bare cubic TaN(100), distorted, HfCl4 adsorbed on a full inhibitor layer of bis(dimethylamino)dimethylsilane (bound by SiMe2(NMe2)2 → SiC4H12N* + C2H6N*; 1.3 per nm²), 1.54 nm² cell by optB88-vdW//r2SCAN+rVV10 (remark: not checked against measurements; its electronic state is in doubt; the ideal slab's distortion is peculiar to this cell) → molecular adsorption energy (negative if bound) -1.53 eV
bare TiC(100) slab, tricarbonyl(2,3-dimethylbutadiene)ruthenium adsorbed, in-plane cell area 1.21 nm², pressure of the gas 10 Pa by transition-state theory on optB88-vdW//r2SCAN+rVV10 (remark: not checked against measurements) → log10 of the equilibrium fractional coverage by the intact molecule, ignoring reactions (250 °C) -0.7
a-HfO2 with an OH site density of 6.7 sites/nm², tetrakis(dimethylamido)hafnium adsorbed on a full inhibitor layer of butyltrihydroxysilane (bound by Si(nBu)(OH)3 + OH* → SiC4H11O3* + H2O; 4.2 per nm²), less one molecule per cell,, surface cell area 1.19 nm² by r2SCAN+rVV10 (remark: not checked against measurements; one patch of a glass that a learned potential made; the reference layer relaxed to a lower form) → molecular adsorption energy (negative if bound) -0.99 eV
methylated amorphous SiO2 with 2.8 × 10¹⁴ Si-CH3/cm² and 1.4 × 10¹⁴ OH/cm² (SiOCH model), reaction O-H* + Al(iBu)3 → O-Al(iBu)2* + isobutane (Al(iBu)3 = triisobutylaluminium) at a full inhibitor layer of (dimethylamino)trimethylsilane (bound by SiMe3(NMe2) + H* → SiC3H9* + C2H7N; 0.7 per nm²), surface cell area 1.45 nm² by r2SCAN+rVV10 (remark: not checked against measurements; one patch of a glass that a learned potential made; the slab may have a lower form) → transition-state energy (relative to the separated reactants) 0.63 eV, activation barrier (from the adsorbed state) 1.46 eV, shift of the transition-state energy by the inhibitor (inhibited less uninhibited surface, each at its best site) 1.63 eV, reaction energy (from the separated reactants to the adsorbed products) -1.78 eV, reaction energy (from the separated reactants to the separated products) -1.43 eV